Computed values

BaAgZn6 (P4/mmm) by DFT (LDA) => density of states within about 0.2 eV of the Fermi energy 0.472 states/eV per atom
NiCuAl<sub>4</sub> (P3m1, trigonal), (10-10) biaxial strain, ε = -1% by SCAN+rVV10 => density of states within about 0.2 eV of the Fermi energy 0.312 states/eV per atom
CoGe<sub>2</sub> (cobalt digermanide) (C2/m, monoclinic), +3% biaxial strain parallel to (001), zero out-of-plane strain by DFT-PBEsol => density of states within about 0.2 eV of the Fermi energy 0.553 states/eV per atom, elastic strain energy 24.06 meV per atom, direction-averaged in-plane stress σ<sub>ip</sub> (positive for tension) 8.322 GPa
Hf<sub>2</sub>Ti<sub>2</sub>Al<sub>3</sub> (P6/mmm, hexagonal), uniaxially strained by +3% along [1-100], zero transverse strain by DFT-PBEsol => density of states within about 0.2 eV of the Fermi energy 0.516 states/eV per atom, elastic strain energy 10.77 meV per atom, longitudinal stress in uniaxial tension (+) or compression (−) 6.673 GPa
Ca<sub>2</sub>TiRh<sub>3</sub> (R-3m, rhombohedral) by DFT-PBEsol => density of states within about 0.2 eV of the Fermi energy 0.793 states/eV per atom
Zr<sub>2</sub>IrRu<sub>3</sub> (R-3m, rhombohedral), (0001) biaxial strain, ε = +0.75% by DFT (LDA) (remark: doubtful: the average over energy may be far from the value at the Fermi level itself, and can even change the other way) => density of states within about 0.2 eV of the Fermi energy 1.154 states/eV per atom
Ni<sub>5</sub>GaAs (P4/mmm, tetragonal), at the lattice parameters of Ni<sub>5</sub>MgAs by rMS-RPBEl => density of states within about 0.2 eV of the Fermi energy 0.283 states/eV per atom
SrIrRu (Imma, orthorhombic) by AM05 => density of states within about 0.2 eV of the Fermi energy 1.379 states/eV per atom
ZrNbVN<sub>3</sub> (Imm2, orthorhombic), (001) biaxial strain, ε = -2.4% by AM05 => density of states within about 0.2 eV of the Fermi energy 0.496 states/eV per atom, maximum site-projected spin moment 0.000 μ_B
TaVSi<sub>2</sub>As<sub>2</sub> (P4mm, tetragonal), (110) biaxial strain, ε = +1.2% by r2SCAN+SOC => density of states within about 0.2 eV of the Fermi energy 0.228 states/eV per atom
Gd<sub>3</sub>Ni<sub>3</sub>AlGa<sub>2</sub> (Amm2, orthorhombic) by DFT-PBEsol => density of states within about 0.2 eV of the Fermi energy 0.788 states/eV per atom, electron spin polarization in an energy window around E<sub>F</sub> -0.96 %, maximum site-projected spin moment 6.812 μ_B
Cu<sub>2</sub>Al<sub>3</sub> (I4/mmm, tetragonal) by DFT-PBEsol => density of states within about 0.2 eV of the Fermi energy 0.337 states/eV per atom
BaSrNi<sub>2</sub>Sn<sub>2</sub> (Cm, monoclinic), +1.5% biaxial strain parallel to (001), zero out-of-plane strain by DFT (LDA) => density of states within about 0.2 eV of the Fermi energy 0.625 states/eV per atom
ZrMnZn3Hg (R3m), +2.4% uniaxial strain along [0001] by AM05 => density of states within about 0.2 eV of the Fermi energy 0.532 states/eV per atom, electron spin polarization in an energy window around E<sub>F</sub> -29.59 %, maximum site-projected spin moment 2.549 μ_B
TiCo<sub>2</sub>IrSi<sub>5</sub> (P3m1, trigonal), +1% biaxial strain parallel to (0001), zero out-of-plane strain by DFT-r2SCAN => density of states within about 0.2 eV of the Fermi energy 0.487 states/eV per atom, elastic strain energy 3.266 meV per atom, direction-averaged in-plane stress σ<sub>ip</sub> (positive for tension) 3.929 GPa
Ti<sub>3</sub>VRu<sub>2</sub>Si<sub>4</sub> (Amm2, orthorhombic) by TM => density of states within about 0.2 eV of the Fermi energy 0.611 states/eV per atom, electron spin polarization in an energy window around E<sub>F</sub> 2.63 %, maximum site-projected spin moment 0.888 μ_B
Co<sub>5</sub>PdNi<sub>2</sub> (R3m, rhombohedral), P = 5 GPa by DFT-r2SCAN => density of states within about 0.2 eV of the Fermi energy 0.883 states/eV per atom, electron spin polarization in an energy window around E<sub>F</sub> -68.64 %, maximum site-projected spin moment 1.982 μ_B
SbAlPAs (Pmm2, orthorhombic) by DFT-r2SCAN => density of states within about 0.2 eV of the Fermi energy 0.223 states/eV per atom
1T-NbTe2 (P-3m1), -2.4% uniaxial strain along [11-20], other dimensions held by HISS => density of states within about 0.2 eV of the Fermi energy 0.475 states/eV per atom, mean Fermi velocity ⟨v<sub>F</sub>⟩ 6.086 10⁵ m/s
Ti<sub>2</sub>Mo<sub>2</sub>CN (Imm2, orthorhombic) by DFT-PBEsol => density of states within about 0.2 eV of the Fermi energy 0.838 states/eV per atom
YTiGe (P4/nmm, tetragonal) by DFT-HSE06 => density of states within about 0.2 eV of the Fermi energy 0.726 states/eV per atom, Voigt–Reuss–Hill shear modulus 56.81 GPa, isotropic Young's modulus in the Voigt–Reuss–Hill (VRH) scheme 141.8 GPa, C<sub>11</sub> 164.7 GPa, C<sub>12</sub> 75.01 GPa, C<sub>13</sub> 55.30 GPa
Ir7Sn (Fm-3m) by DFT-HSE06 (remark: doubtful) => density of states within about 0.2 eV of the Fermi energy 0.434 states/eV per atom
Nb<sub>2</sub>Fe<sub>3</sub>Al (P4/mmm, tetragonal) by DFT-PBEsol => density of states within about 0.2 eV of the Fermi energy 0.711 states/eV per atom, electron spin polarization in an energy window around E<sub>F</sub> 60.20 %, maximum site-projected spin moment 1.076 μ_B, magnetocrystalline anisotropy per atom (positive favours an easy axis over an easy plane) 0.004 meV per atom, MCA energy density (+ easy axis, − easy plane) 0.045 MJ/m³, atomic orbital magnetic moment (most magnetic element) 0.007 μ_B
Ag<sub>4</sub>Bi (C2/m, monoclinic), at the lattice parameters of Ag<sub>4</sub>Sn by MS-PBEl => density of states within about 0.2 eV of the Fermi energy 0.257 states/eV per atom
TiPd<sub>2</sub>NiGe<sub>2</sub> (P-4m2, tetragonal) by AM05 => density of states within about 0.2 eV of the Fermi energy 1.101 states/eV per atom
Mn<sub>2</sub>GeAl (P4/mmm, tetragonal) by DFT (LDA) => density of states within about 0.2 eV of the Fermi energy 1.075 states/eV per atom, mean Fermi velocity ⟨v<sub>F</sub>⟩ 2.486 10⁵ m/s, electron spin polarization in an energy window around E<sub>F</sub> -75.38 %, maximum site-projected spin moment 1.181 μ_B, magnetocrystalline anisotropy per atom (positive favours an easy axis over an easy plane) -0.039 meV per atom, MCA energy density (+ easy axis, − easy plane) -0.536 MJ/m³
ScAl<sub>2</sub>B<sub>6</sub> (P6/mmm, hexagonal) by DFT-PBEsol => density of states within about 0.2 eV of the Fermi energy 0.180 states/eV per atom
CoPt5Zn4 (P4/mmm), +1% biaxial strain in the (001) plane, other dimensions held by DFT-PBEsol => density of states within about 0.2 eV of the Fermi energy 0.455 states/eV per atom, electron spin polarization in an energy window around E<sub>F</sub> -43.68 %, maximum site-projected spin moment 2.016 μ_B, elastic strain energy 3.929 meV per atom, direction-averaged in-plane stress σ<sub>ip</sub> (positive for tension) 4.427 GPa
TaMo<sub>2</sub>Si<sub>2</sub>C<sub>5</sub> (P3m1, trigonal) by DFT-r2SCAN => density of states within about 0.2 eV of the Fermi energy 0.537 states/eV per atom
RuNiCu (Imm2, orthorhombic), uniaxial strain ∥ [010]: +1.6% by TPSS => density of states within about 0.2 eV of the Fermi energy 1.505 states/eV per atom, mean Fermi velocity ⟨v<sub>F</sub>⟩ 2.054 10⁵ m/s
ZnNi3S4 (P-43m) by DFT-r2SCAN => density of states within about 0.2 eV of the Fermi energy 0.819 states/eV per atom
Ga<sub>4</sub>N<sub>2</sub>PSb (Amm2, orthorhombic) by DFT-r2SCAN => density of states within about 0.2 eV of the Fermi energy 0.140 states/eV per atom